With SCAN, we obtain for HfInTe2 (space group #166) a calculated energy gap of 0.00 eV.